Computed values

1. Mo-site vacancy on the Si-terminated (101) surface of C11b MoSi₂, ideal bulk truncation, energetically most favorable termination: RPBE (remark: not checked against measurements; its lowest form is Si vacancy plus Si on Mo's site; may depend on the cell's size; uses lower magnetic states in which it wasn't relaxed; this ideal face wouldn't be stable in equilibrium; may not be converged with the cell's size) E_f^eff at 300 °C (relative to stoichiometric bulk) 0.60 eV
2. α-quartz SiO₂ [P3₂21], complex of a native O interstitial and a S-on-O substitution, charge +1, spin 1/2, about C1 symmetry, nucleus: Si with 3 O at 1.57 to 1.59 Å and 1 S at 2.17 Å, 2.17 Å from the atom with the most spin: r²SCAN on HSE06 geometries Voronoi atomic spin population ρ 0.000 electrons
3. amorphous Ga-Zn-O with Ga:Zn = 2:1, O atom (bonded to 1 Ga and 2 Zn; 3.91 Å from the defect) at an O vacancy holding one H (charge +1; as H on metal; the missing O was bonded to 2 Ga and 1 Zn; nearest metals Ga at 1.7 Å, Zn at 3.0 Å, Ga at 3.0 Å, Ga at 3.2 Å and Ga at 3.5 Å): LAK on r²SCAN geometries (remark: such values missed their lab check; a learned potential made the glass; includes a lasting rearrangement of the glass; the sign means little, as η is near 1) C_Q(¹⁷O) 3.57 MHz
4. Cl-covered In₀.₅Ga₀.₅As(110) at a coverage of 4.1 Cl atoms/nm², starting from the clean surface, 1.46 nm^2 surface supercell: r²SCAN+rVV10 (remark: a rebuilt layer, which a real surface needn't reach; from a provisional projection; the alloy is an ordered stand-in) average ICOHP per intact In–As backbond prior to modification, for raised surface In coordinated to 2 added Cl -4.79 eV, average ICOHP of the intact In–As back bonds after modification for a lifted surface In atom bonded to 2 added Cl -4.03 eV